Computed values

r2SCAN+rVV10 predicts that polar Pca2₁ HfO$_2$ containing Al on 12.5% of cation sites together with compensating O-site vacancies on 3.12% of O sites ((001) film with ε$_{xx}$ = ε$_{yy}$ = -2% in the film plane, one Hf$_{28}$Al$_4$O$_{62}$ SQS supercell, homogeneous reversal, former spacer layers carrying the polarization afterwards and former polar layers acting as spacers) (remark: this method missed its lab check; a more distorted form of the stress-free polar phase is lower; real films switch at far lower fields) has a forward intrinsic coercive field (maximum-slope estimate from the switching path) of 6.5 MV/cm and a backward intrinsic coercive field (maximum-slope estimate from the switching path) of 6.8 MV/cm.
LDA predicts that polar Pca2₁ HfO$_2$ containing Sc on 6.25% of cation sites together with compensating O-site vacancies on 1.56% of O sites (ε = +2% (biaxial), (111) film, Hf$_{30}$Sc$_2$O$_{63}$ SQS supercell, uniform P reversal along the tetragonal-mediated path) (remark: the same calculation in r2SCAN+rVV10 missed its lab check; real films switch at far lower fields) has a forward intrinsic coercive field (maximum-slope estimate from the switching path) of 10.7 MV/cm and a backward intrinsic coercive field (maximum-slope estimate from the switching path) of 13.0 MV/cm.
LDA predicts that polar orthorhombic (Pca21) ZrO2 with Ge on 6.25% of the cation sites and Sn on 6.25% of the cation sites (stress-free, one quasi-random Zr28Ge2Sn2O64 cell, uniform polarization reversal with the polar and spacer layers swapping roles) (remark: the same calculation in r2SCAN+rVV10 missed its lab check; real films switch at far lower fields) has a forward intrinsic coercive field (maximum-slope estimate from the switching path) of 4.5 MV/cm and a backward intrinsic coercive field (maximum-slope estimate from the switching path) of 6.0 MV/cm.
r²SCAN predicts that Y,Gd-codoped polar orthorhombic (Pca2_1) ZrO$_2$ with Y on 3.12% and Gd on 3.12% of the cation sites and compensating vacancies on 1.56% of the O sites (stress-free, one Zr$_{30}$YGdO$_{63}$ SQS, homogeneous ferroelectric reversal, oxygen shifting across the cation planes via the Pbcm phase) (remark: the same calculation in r2SCAN+rVV10 missed its lab check; real films switch at far lower fields) has a forward intrinsic coercive field (maximum-slope estimate from the switching path) of 15.6 MV/cm and a backward intrinsic coercive field (maximum-slope estimate from the switching path) of 15.0 MV/cm.
LDA predicts that titanium-doped HfO$_2$ in the polar Pca2_1 phase, Ti on 6.25% of cation sites ((111) epitaxial film, biaxial strain of -2%, alloy modelled by one Hf$_{30}$Ti$_2$O$_{64}$ SQS, spatially uniform switching by oxygen transit through the metal planes, via Pbcm) (remark: the same calculation in r2SCAN+rVV10 missed its lab check; real films switch at far lower fields) has a forward intrinsic coercive field (maximum-slope estimate from the switching path) of 18.4 MV/cm and a backward intrinsic coercive field (maximum-slope estimate from the switching path) of 17.3 MV/cm.
LDA predicts that Pca2₁ Hf$_{0.5}$Zr$_{0.5}$O$_2$ with Mg on 3.12% and Ta on 6.25% of the cation sites (unstressed, one Zr$_{15}$Hf$_{14}$Ta$_2$MgO$_{64}$ SQS, uniform polarization inversion, polar → tetragonal → reversed polar) (remark: the same calculation in r2SCAN+rVV10 missed its lab check; real films switch at far lower fields) has a forward intrinsic coercive field (maximum-slope estimate from the switching path) of 13.3 MV/cm and a backward intrinsic coercive field (maximum-slope estimate from the switching path) of 14.2 MV/cm.
PBEsol predicts that polar Pca2₁ Hf$_{0.25}$Zr$_{0.75}$O$_2$ containing Sr on 3.12% of cation sites together with compensating O-site vacancies on 1.56% of O sites (unstressed, one Zr$_{24}$Hf$_7$SrO$_{63}$ SQS, uniform polarization inversion, polar → tetragonal → reversed polar) (remark: the same calculation in r2SCAN+rVV10 missed its lab check; real films switch at far lower fields) has a forward intrinsic coercive field (maximum-slope estimate from the switching path) of 9.3 MV/cm and a backward intrinsic coercive field (maximum-slope estimate from the switching path) of 6.1 MV/cm.
r2SCAN+rVV10 predicts that wurtzite AlN with Sr on 12.5% of the cation sites and Hf on 12.5% of the cation sites (stress-free, one quasi-random Al36Sr6Hf6N48 cell, uniform polarization reversal through the layered hexagonal structure) (remark: this method missed its lab check; real films switch at far lower fields) has a forward intrinsic coercive field (maximum-slope estimate from the switching path) of 29.4 MV/cm and a backward intrinsic coercive field (maximum-slope estimate from the switching path) of 26.6 MV/cm.
r²SCAN gives titanium-doped Hf$_{0.75}$Zr$_{0.25}$O$_2$ in the polar Pca2_1 phase, Ti on 3.12% of cation sites (all stresses relaxed to zero, one SQS model Hf$_{23}$Zr$_8$TiO$_{64}$, homogeneous (not domain-wall) switching with polar and spacer layers swapped) (remark: the same calculation in r2SCAN+rVV10 missed its lab check; another path to the same state is lower; real films switch at far lower fields) a forward intrinsic coercive field (maximum-slope estimate from the switching path) of 14.0 MV/cm and a backward intrinsic coercive field (maximum-slope estimate from the switching path) of 13.8 MV/cm.
r2SCAN+rVV10 gives cerium-doped ZrO$_2$ in the polar Pca2_1 phase, Ce on 6.25% of cation sites ((001) epitaxial film, biaxial strain of +2%, alloy modelled by one Zr$_{30}$Ce$_2$O$_{64}$ SQS, spatially uniform switching by oxygen transit through the metal planes, via Pbcm) (remark: this method missed its lab check; real films switch at far lower fields) a forward intrinsic coercive field (maximum-slope estimate from the switching path) of 13.1 MV/cm and a backward intrinsic coercive field (maximum-slope estimate from the switching path) of 13.1 MV/cm.
PBEsol gives w-AlN:Y with Y at 33.3% of cation sites (biaxially strained (-3%) (0001) film, single Al$_{32}$Y$_{16}$N$_{48}$ SQS, coherent polarization reversal through the layered hexagonal phase) (remark: the same calculation in r2SCAN+rVV10 missed its lab check; real films switch at far lower fields) a forward intrinsic coercive field (maximum-slope estimate from the switching path) of 45.0 MV/cm and a backward intrinsic coercive field (maximum-slope estimate from the switching path) of 45.4 MV/cm.
PBEsol predicts that Mg/Ge co-substituted wurtzite AlN with cation-site fractions of 8.33% Mg and 8.33% Ge (unstressed, one Al$_{40}$Mg$_4$Ge$_4$N$_{48}$ SQS, uniform polarity inversion across the flat-layer hexagonal state) (remark: the same calculation in r2SCAN+rVV10 missed its lab check; real films switch at far lower fields) has a forward intrinsic coercive field (maximum-slope estimate from the switching path) of 27.2 MV/cm and a backward intrinsic coercive field (maximum-slope estimate from the switching path) of 27.2 MV/cm.
PBEsol gives Pca2₁ HfO$_2$ with Y on 6.25% and Nb on 6.25% of the cation sites ((001) film with ε$_{xx}$ = ε$_{yy}$ = +2% in the film plane, one Hf$_{28}$Y$_2$Nb$_2$O$_{64}$ SQS supercell, homogeneous reversal, former spacer layers carrying the polarization afterwards and former polar layers acting as spacers) (remark: the same calculation in r2SCAN+rVV10 missed its lab check; real films switch at far lower fields) a forward intrinsic coercive field (maximum-slope estimate from the switching path) of 25.0 MV/cm and a backward intrinsic coercive field (maximum-slope estimate from the switching path) of 37.8 MV/cm.
r²SCAN predicts that wurtzite Zn$_{0.67}$Mg$_{0.33}$O doped with Sc (4.17% of cation sites), charge-compensated by cation vacancies (2.08% of cation sites) (unstressed, one Zn$_{29}$Mg$_{16}$Sc$_2$O$_{48}$ SQS, uniform polarity inversion across the flat-layer hexagonal state) (remark: the same calculation in r2SCAN+rVV10 missed its lab check; real films switch at far lower fields) has a forward intrinsic coercive field (maximum-slope estimate from the switching path) of 8.4 MV/cm and a backward intrinsic coercive field (maximum-slope estimate from the switching path) of 7.0 MV/cm.
LDA predicts that polar orthorhombic (Pca21) HfO2 with Al on 6.25% of the cation sites and V on 6.25% of the cation sites (stress-free, one quasi-random Hf28Al2V2O64 cell, uniform polarization reversal with the polar and spacer layers swapping roles) (remark: the same calculation in r2SCAN+rVV10 missed its lab check; real films switch at far lower fields) has a forward intrinsic coercive field (maximum-slope estimate from the switching path) of 10.7 MV/cm and a backward intrinsic coercive field (maximum-slope estimate from the switching path) of 12.3 MV/cm.
r2SCAN+rVV10 predicts that Ca/Hf co-substituted wurtzite AlN with cation-site fractions of 16.7% Ca and 16.7% Hf (biaxially strained (+3%) (0001) film, single Al$_{32}$Ca$_8$Hf$_8$N$_{48}$ SQS, coherent polarization reversal through the layered hexagonal phase) (remark: this method missed its lab check; real films switch at far lower fields) has a forward intrinsic coercive field (maximum-slope estimate from the switching path) of 17.0 MV/cm and a backward intrinsic coercive field (maximum-slope estimate from the switching path) of 16.9 MV/cm.
PBEsol predicts that polar orthorhombic (Pca21) Hf0.5Zr0.5O2 with Er on 6.25% of the cation sites and compensating vacancies on 1.56% of the O sites ((111) film at 0% biaxial strain, one quasi-random Hf15Zr15Er2O63 cell, uniform polarization reversal with oxygen crossing the cation planes, through Pbcm) (remark: the same calculation in r2SCAN+rVV10 missed its lab check; real films switch at far lower fields) has a forward intrinsic coercive field (maximum-slope estimate from the switching path) of 18.2 MV/cm and a backward intrinsic coercive field (maximum-slope estimate from the switching path) of 17.0 MV/cm.
LDA gives polar orthorhombic ZrO$_2$ (space group Pca2₁) ((101) film, +1% biaxial strain, homogeneous switching via the tetragonal phase) (remark: the same calculation in r2SCAN+rVV10 missed its lab check; real films switch at far lower fields) a forward intrinsic coercive field (maximum-slope estimate from the switching path) of 10.2 MV/cm and a backward intrinsic coercive field (maximum-slope estimate from the switching path) of 10.2 MV/cm.
LDA predicts that polar Pca2₁ ZrO$_2$ containing Ga on 6.25% of cation sites together with compensating O-site vacancies on 1.56% of O sites ((111) film with ε$_{xx}$ = ε$_{yy}$ = -1% in the film plane, one Zr$_{30}$Ga$_2$O$_{63}$ SQS supercell, homogeneous reversal, former spacer layers carrying the polarization afterwards and former polar layers acting as spacers) (remark: the same calculation in r2SCAN+rVV10 missed its lab check; the polar phase is strongly distorted; real films switch at far lower fields) has a forward intrinsic coercive field (maximum-slope estimate from the switching path) of 8.5 MV/cm and a backward intrinsic coercive field (maximum-slope estimate from the switching path) of 5.3 MV/cm.
r2SCAN+rVV10 predicts that wurtzite AlN with Ca on 8.33% of the cation sites and Hf on 8.33% of the cation sites ((0001) film at -2% biaxial strain, one quasi-random Al40Ca4Hf4N48 cell, uniform polarization reversal through the layered hexagonal structure) (remark: this method missed its lab check; real films switch at far lower fields) has a forward intrinsic coercive field (maximum-slope estimate from the switching path) of 41.1 MV/cm and a backward intrinsic coercive field (maximum-slope estimate from the switching path) of 39.3 MV/cm.
PBEsol gives wurtzite ZnO with Ge on 4.17% of the cation sites and compensating vacancies on 4.17% of the cation sites (stress-free, one quasi-random Zn44Ge2O48 cell, uniform polarization reversal through the layered hexagonal structure) (remark: the same calculation in r2SCAN+rVV10 missed its lab check; real films switch at far lower fields) a forward intrinsic coercive field (maximum-slope estimate from the switching path) of 15.9 MV/cm and a backward intrinsic coercive field (maximum-slope estimate from the switching path) of 15.9 MV/cm.
r²SCAN gives Pca2₁ HfO$_2$ with Y on 12.5% and Mo on 6.25% of the cation sites (stress-free, one Hf$_{26}$Y$_4$Mo$_2$O$_{64}$ SQS, homogeneous ferroelectric reversal, oxygen shifting across the cation planes via the Pbcm phase) (remark: the same calculation in r2SCAN+rVV10 missed its lab check; real films switch at far lower fields) a forward intrinsic coercive field (maximum-slope estimate from the switching path) of 19.9 MV/cm and a backward intrinsic coercive field (maximum-slope estimate from the switching path) of 20.4 MV/cm.
r²SCAN gives polar orthorhombic (Pca21) HfO2 with Sr on 6.25% of the cation sites and compensating vacancies on 3.12% of the O sites ((111) film at -2% biaxial strain, one quasi-random Hf30Sr2O62 cell, uniform polarization reversal with the polar and spacer layers swapping roles) (remark: the same calculation in r2SCAN+rVV10 missed its lab check; real films switch at far lower fields) a forward intrinsic coercive field (maximum-slope estimate from the switching path) of 7.4 MV/cm and a backward intrinsic coercive field (maximum-slope estimate from the switching path) of 4.2 MV/cm.
r2SCAN+rVV10 gives vacancy-compensated, anion-doped Pca2₁ HfO$_2$ with C on 1.56% of anion sites and 1.56% of O sites empty (Hf$_{32}$CO$_{62}$ cell at zero stress, coherent polarization reversal along the Pbcm pathway, O ions moving across the cation planes) (remark: this method missed its lab check; real films switch at far lower fields) a forward intrinsic coercive field (maximum-slope estimate from the switching path) of 18.8 MV/cm and a backward intrinsic coercive field (maximum-slope estimate from the switching path) of 18.8 MV/cm.